amorphous InGaZnO4, O atom (bonded to 2 In, 1 Ga and 1 Zn at 1.84 to 2.30 Å), defect-free, quenched sample 2 | LAK on r2SCAN geometries (remark: such values missed their lab check; a learned potential made the glass; the sign means little, as η is near 1) | quadrupole coupling C_Q of ¹⁷O -2.92 MHz
single Co adatom on Co(0001) with 25% of the surface-layer atoms replaced by Ge | r2SCAN+rVV10 (remark: not checked against measurements; the program warned about an electronic state; the added element's arrangement is assumed) | hopping diffusion barrier in the easiest direction 0.333 eV